Formula; System; Theory; Remark; C_Q (e²qQ/h) of ¹⁷O [MHz]
a-InGaZnO4 at a low density of 4.75 g/cm³; "O atom (bonded to 2 In and 1 Ga; 2.73 Å from the defect) at an O vacancy holding two H (charge 0; as two H on metals; the missing O was bonded to 2 In and 1 Ga; nearest metals Ga at 1.7 Å, In at 2.0 Å, In at 2.4 Å, Ga at 3.3 Å and Zn at 3.8 Å)"; LAK on r2SCAN geometries; "such values missed their lab check; a learned potential made the glass"; 4.92